Simulation summary

transition-state theory on r2SCAN+rVV10 predicts that the etch step (*Si)SiCl3 + Cl(g) → *Si• + SiCl4(g) (Cl• breaking the last Si-Si back bond; once the site has reacted with 2 Cl2) on Si0.5Ge0.5(100)-(2×1), with one Cl on each dimer atom (at a site where one Si atom starts bonded to Cl at 2.05, Cl at 2.06, Cl at 2.06, Si at 2.46 Å, 1.22 nm² cell) (remark: this method missed its lab check on barriers; includes the strain of a crowded layer; one random arrangement of the alloy; semilocal DFT tends to lower or remove radicals' barriers) has a log10 of the rate constant (s⁻¹) from the adsorbed state at 25 °C of 5.6, a log10 of the rate constant (s⁻¹) from the adsorbed state at 250 °C of 8.4 and a log10 of the rate constant (s⁻¹) from the adsorbed state at 600 °C of 10.0.